DFT results

Zr5HfN6 (No. 12), (010) biaxial strain, ε_∥ = +1.5%, ε_⊥ = 0; PBEsol; density of states N(E) averaged over approximately E_F ± 0.4 eV 0.318 states/eV per atom; energy difference ΔE with respect to the unstrained lattice 9.892 meV/atom; mean in-plane stress σ_∥ (positive = tensile) 8.988 GPa
V2NbHfO8 (No. 12), (100) biaxial strain, ε_∥ = +2.4%, ε_⊥ = 0; RPBE (remark: doubtful); density of states N(E) averaged over approximately E_F ± 0.4 eV 0.496 states/eV per atom; spin polarisation near the Fermi level 99.74 %
NiHfSi4 (No. 13); PBE; density of states N(E) averaged over approximately E_F ± 0.4 eV 0.314 states/eV per atom
Al2Mo3Ti3C4 (No. 156), at 5 GPa; LAK; density of states N(E) averaged over approximately E_F ± 0.4 eV 0.387 states/eV per atom